DFT results

[ωB97X-D3(BJ)] gaseous SiF3(OEt)⁻, doublet, anion of: ethoxytrifluorosilane (remark: the ion is at best metastable): length of the shortest bond between central Si and ligand F = 1.639 Å, center-to-ligand d_max(Si–F) = 1.690 Å, r(Si-O) = 1.741 Å, min ∠F-Si-F = 94 °, largest fluorine–silicon–fluorine bond angle = 105 °, smallest F–Si–O valence angle = 92 °
[scalar-relativistic MP2] an isolated pair of neutral Mg and In atoms, lowest electronic state found, relative to the separate atoms (remark: not checked against measurements): interaction energy ΔE_int at 0.2 Å = 10559.8 eV, interaction energy ΔE_int at 0.25 Å = 6492.9 eV, interaction energy ΔE_int at 0.3 Å = 4292.4 eV, interaction energy ΔE_int at 0.35 Å = 2996.6 eV, interaction energy ΔE_int at 0.4 Å = 2135.5 eV, interaction energy ΔE_int at 0.45 Å = 1536.1 eV
[scalar-relativistic r²SCAN] isolated system of one neutral gallium atom and one neutral tantalum atom, lowest electronic state found, head-on collision, vs. center-of-mass energy (remark: not checked against measurements; lacks spin-orbit coupling, which matters here): distance of closest approach r0 at E = 1 eV = 1.946 Å, distance of closest approach r0 at E = 3 eV = 1.831 Å, distance of closest approach r0 at E = 10 eV = 1.618 Å, distance of closest approach r0 at E = 30 eV = 1.381 Å, distance of closest approach r0 at E = 100 eV = 1.112 Å
[DFT (r2SCAN)] amorphous indium gallium zinc oxide with an atomic ratio of In:Ga:Zn = 2:3:1, O atom (neighbours Ga at 1.90 Å (which has 5 O), In at 2.16 Å (5 O), In at 2.17 Å (6 O); 3.92 Å from the defect) at an O vacancy (charge 0; the missing O was bonded to 1 In and 2 Ga; nearest metals Ga at 1.4 Å, Ga at 1.7 Å, In at 2.3 Å, Ga at 3.5 Å and Zn at 3.6 Å) (remark: not checked against measurements; a learned potential made the glass; with the core hole its sign may differ): ΔEB(O 1s, initial state) with respect to the pristine-film O average = -0.23 eV, initial-state O 1s core-level shift (CLS) from the same atom's binding energy in the pristine structure = -0.61 eV